We ran TPSS on cubic LaAlO3 in Pm-3m (-4.5% uniaxial strain along [111], other dimensions held) and found that its strain energy per atom is 32.97 meV per atom and its σ (uniaxial, tension positive) is -22.06 GPa.
When WSSe in P-3m1 (+3% shear strain between [1-100] and [11-20]) is calculated with PBE+D3(BJ), the strain energy per atom is 4.762 meV per atom and the τ_shear is 2.729 GPa.